Computed values

## clean monoclinic ZrO<sub>2</sub>(001) surface, surface Zr atom (bonded to 6 O, and to S of the adsorbate; 1.1 Å below the adsorbate-free surface's top heavy atom) beside reacted EtSH (split into C2H5S (on Zr) and H (on O)), coverage 0.93 per nm²
PBEsol ΔSCF on r²SCAN+rVV10 geometries results
remark: its lab check passed, but had no case like this; the surface is metastable, as it has a lower form; its calibration, in a metal, may not carry over; other products may be lower; less sure for a transition metal in a compound
Zr 3d5/2 binding energy (referenced to the vacuum level of the adsorbate-free surface, calibrated to one measured line): 187.01 eV